Simulation summary

Crystal, System, Theory, Result
gaseous P(OEt)3, name: triethoxyphosphine, ωB97X-D3(BJ), Hirshfeld partial charge on phosphorus 0.28 e; least positive Hirshfeld charge on one ethoxo ligand -0.10 e; most positive Hirshfeld charge on one ethoxo ligand -0.09 e
gaseous PI3⁺, "doublet, cation of: phosphorus triiodide", ωB97X-D3(BJ), Hirshfeld partial charge on phosphorus 0.20 e; Hirshfeld charge on each I atom 0.27 e; spin population (Hirshfeld) of the phosphorus atom 0.44; per-atom I Hirshfeld spin population 0.19
gaseous PH2(tBu)⁺, "doublet, cation of: (tert-butyl)phosphine", ωB97X-D3(BJ), Hirshfeld partial charge on phosphorus 0.49 e; Hirshfeld charge on each terminal H atom bonded to the central P 0.08 e; total Hirshfeld charge of the C(CH₃)₃ moiety 0.35 e; spin population (Hirshfeld) of the phosphorus atom 0.78; Hirshfeld ρ_s per terminal H at the central P 0.04; Hirshfeld spin population on the tert-butyl ligand 0.15
gaseous PFCl2, name: dichlorofluorophosphine, ωB97X-D3(BJ), Hirshfeld partial charge on phosphorus 0.29 e; Hirshfeld partial charge on fluorine -0.13 e; Hirshfeld charge on each Cl atom -0.08 e
gaseous PH2(OSiMe3)⁺, "doublet, cation of: (trimethylsiloxy)phosphine", ωB97X-D3(BJ), Hirshfeld partial charge on phosphorus 0.56 e; Hirshfeld charge on each terminal H atom bonded to the central P 0.08 e; Hirshfeld charge on the trimethylsiloxo ligand 0.28 e; spin population (Hirshfeld) of the phosphorus atom 0.67; Hirshfeld ρ_s per terminal H at the central P 0.06; Hirshfeld spin population on the trimethylsiloxo ligand 0.21
gaseous P(OH)⁺, "doublet, cation of: hydroxophosphorus", ωB97X-D3(BJ), Hirshfeld partial charge on phosphorus 0.80 e; Hirshfeld charge on the hydroxyl group 0.20 e; spin population (Hirshfeld) of the phosphorus atom 0.88; integrated spin density on the OH ligand (Hirshfeld partitioning) 0.12
gaseous PMe2(NHMe)⁺, "doublet, cation of: dimethyl(methylamino)phosphine", ωB97X-D3(BJ), Hirshfeld partial charge on phosphorus 0.43 e; net Hirshfeld charge of each methyl (CH3) ligand 0.15 e; Hirshfeld charge on the methylamido ligand 0.26 e; spin population (Hirshfeld) of the phosphorus atom 0.55; sum of Hirshfeld atomic spin populations within each CH3 ligand 0.08; Hirshfeld spin population on the methylamido ligand 0.28
gaseous PMe2⁺, "singlet, cation of: dimethylphosphorus", ωB97X-D3(BJ), Hirshfeld partial charge on phosphorus 0.58 e; net Hirshfeld charge of each methyl (CH3) ligand 0.21 e